Calculated properties

| Crystal | Functional | HSE06 band gap reduction on ferromagnetic spin alignment [eV] | HSE06 electronic gap with all magnetic moments aligned parallel [eV] |
|---|---|---|---|
| ludwigite-type Ni2AlO2(BO3) | DFT-HSE06 | 0.46 | 4.35 |